Computed values

Calculations on the gas-phase dissociative ionization e⁻ + TeH(NEt2) → Te(NEt2)⁺ + H + 2 e⁻ with CCSD(T)//ωB97X-D3(BJ) (remark: not checked against measurements; a ground state's spin is unsure) yield a thermochemical threshold at 0 K of 9.71 eV.
With PBE0-D3(BJ)//ωB97X-D3(BJ), we obtain for the gas-phase dissociative ionization e⁻ + TeMe(NHtBu) → TeMe + NHtBu⁺ (rearranged) + 2 e⁻ (remark: not checked against measurements) a thermochemical threshold at 0 K of 6.91 eV.